Computed values

Task: estimate the r²SCAN result for LaMn2B6 (space group Immm).
Answer: volume 9.7 Å³/atom

Q: What does r²SCAN give for cubic AgInCr4Se8 (space group F-43m)?
A: The density is 5.63 g/cm³, the energy above competing phases is -30 meV/atom and the cohesive energy is 3.60 eV/atom.